Calculations on H2 adsorbed on amorphous Si₃N₄ surface with 4.3 NH₂ and 4.3 NH groups per nm² after WF₆ reacts with N-H* to form N-WF₅* and release HF (1.16 nm² periodic slab model) with r2SCAN+rVV10 (remark: one patch of a glass that a learned potential made; the precursor's own reaction is doubtful; the slab has a lower form) yield a shortest distance from the molecule's H to the surface's N of 2.92 Å and a net Bader charge of the adsorbed molecule of 0.00 e.

Calculations on an isolated system of one neutral neon atom and one neutral cesium atom (zero of energy at infinitely separated atoms, lowest electronic state obtained) with scalar-relativistic Hartree-Fock (remark: not checked against measurements) yield an interaction energy (0.6 Å apart) of 628.9 eV, an interaction energy (0.7 Å apart) of 394.7 eV, an interaction energy (0.8 Å apart) of 246.8 eV, an interaction energy (0.9 Å apart) of 153.3 eV, an interaction energy (1 Å apart) of 97.36 eV and an interaction energy (1.1 Å apart) of 64.02 eV.

Calculations on antisite disorder in rhodium silicide [Pnma] (long-range order parameter S = 0.76, with 1 fully ordered and 0 fully disordered) with r2SCAN on PBEsol geometries (remark: the lattice partly rebuilt itself on relaxing; a cell changed shape, which a film might not allow) yield a rough share of the projected density of states at the Fermi level (on Si) of 12 % and a rough share of the projected density of states at the Fermi level (on Rh) of 88 %.

With ωB97M-V/SMD//B3LYP-D4, we obtain for the second intermediate in the aqueous oxidation of the Si-Sb bond of SiH2(OH)-SbH2 (a cluster model of antimony-doped silicon) by peracetic acid (3 further explicit waters, etchant at 1 mol/L, multistep oxidation; at this point: with the bond whole after the oxidant has split) a Si-Sb Wiberg bond order (bond to the leaving group) of 0.69, an intrinsic atomic orbital charge on the central Si of 1.02 e and an intrinsic atomic orbital charge on the leaving Sb of 1.13 e.